[a search for surface states (r²SCAN)] monoclinic In1 O9 Ta3 (space group C2/c), face: (1 0 -1): computed energy range of the band gap covered by surface states = 0.33 eV, computed extent of occupied surface states into the band gap = 0.27 eV, computed intrusion of empty surface bands into the bulk gap = 0.07 eV
[DFT (r2SCAN)] Ba3Mn2RuO9 (space group R-3m): maximum local magnetic moment = 2.51 μB, volume magnetization μ_0M = 0.00 T
[DFT (r2SCAN)] tetragonal N5 Ta4 (space group I4/m), interstitial Al (Al(i)): volume occupied by a single inserted Al atom = 3.1 Å^3, change in total cell magnetisation on addition of one aluminum atom = 0.00 μB
[r²SCAN+rVV10] Cu3Sn3S8 (space group R-3m): maximum local magnetic moment = 0.37 μB, volume magnetization μ_0M = 0.04 T, absolute value of the spin polarization at E_F = 100 %, energy advantage of parallel spin alignment over the best alternative arrangement = 15 meV per magnetic atom